| crystal | space group | case | method | remark | result |
|---|---|---|---|---|---|
| Al4NiCuRh6 | No. 139 | - | r2SCAN meta-GGA | - | total magnetic moment per atom 0.15 μB/atom |
| Sc3Ni3LiZn2Al3 | Imm2 | - | r2SCAN meta-GGA | - | formation energy -0.50 eV/atom |
| Ga2ZnTi5 (100) surface | No. 139 | d_slab = 7.9 Å | DFT (PBEsol) | - | surface formation energy 1.89 J/m^2 |
| Hg3Cd3Mg4S2Se8 | No. 6 | - | TASK | - | optical absorption threshold at 10 per micron 2.811 eV; spectral reflectance at 589 nm 19.03 %; refractive index n (λ = 589 nm) 2.522; 589 nm extinction coefficient 0.234; refractive index n (λ = 193 nm) 2.285; 193 nm extinction coefficient 0.732 |
| RuPbTeO6 | No. 149 | - | DFT (PBEsol) | - | bulk modulus B 100 GPa |
| Zn3CdSe3Te | No. 160 | - | r2SCAN meta-GGA | - | calculated largest energy gap near the Fermi level 1.309 eV; calculated energy gap between occupied and unoccupied states 1.309 eV |
| PdLaMgSi2 | No. 119 | neutral Mg-on-Pd antisite (Mg_Pd), 25-atom supercell, elemental reference states | BEEF-vdW | doubtful: it includes the strain energy of another functional's geometry | formation energy 1.66 eV |
| Hf3Zr2S2Se8 | Cm | sheet, 2 layers | rVV10 | - | IP 5.78 eV |